Calculated properties

tantalum disilicide (TaSi2) (I4/mmm), (110) slab; DFT-r2SCAN; surface energy γ: 2.26 J/m²
(01-15) AlOs3Hf2 surface (R-3m); DFT-r2SCAN; surface energy γ: 2.41 J/m²
(10-10) AlCa3Na3Sb4 surface (P6_3mc); r2SCAN+rVV10; surface energy γ: 0.51 J/m²
(100) BaGe7N10 surface (Pc); DFT-r2SCAN; surface energy γ: 1.31 J/m²
(101) Zn2Zr13 surface (P-1); DFT-r2SCAN; surface energy γ: 1.69 J/m²
(10-14) Al3Y2Si surface (R-3m); DFT-r2SCAN; surface energy γ: 1.38 J/m²
(11-2) Hf7N8 surface (P-1); DFT-r2SCAN; surface energy γ: 1.59 J/m²
(103) Zn3Ba2As2O2 surface (I4/mmm); DFT-r2SCAN; surface energy γ: 0.67 J/m²